First-principles data

BEEF-vdW run on orthorhombic Ag5Ni3Pt (Imm2), no spin (remark: doubtful: it includes the strain energy of another functional's geometry) finished: total energy relative to the FM-initialised calculation = 11.54 meV per Ni atom